When TiNbRu$_{2}$ [#123] is calculated with GGA-PBEsol, the volume is 15 Å³/atom. We ran WC on a 2D sheet of MoSSe (remark: doubtful) and found that its ionization energy is 6.1 eV. We ran r²SCAN on HfZr5N6 [C2/m] (remark: doubtful: it includes the strain energy of another functional's geometry) and found that its energy of formation is -2.0 eV/atom. We ran LDA+U on MgHf$_{2}$O$_{5}$ [#63] (at the lattice parameters of MgTi$_{2}$O$_{5}$) and found that its calculated band gap is 5.1 eV.